Ba$_7$Ru$_8$O$_{24}$ (211) surface (No. 221) | DFT-r2SCAN | surface energy: 1.16 J/m2